DFT-HSE06 gives MgWRh2 in P4/mmm a Debye temperature (elastic) of 403.7 K.

PET-OMAD-S (machine-learned potential) predicts that In5P2As2Sb in Imm2 has a Debye temperature (elastic) of 234.6 K.

PBEsol+D4 gives CsIBr2 in R-3m a Debye temperature (elastic) of 118.7 K.

DFT-PBEsol predicts that ScZrP2 in P4/mmm has a Debye temperature (elastic) of 517.1 K.